hybrid DFT (HSE06) gives SrTiSi2O7 (Cmcm) a theoretical band gap of 5.8 eV.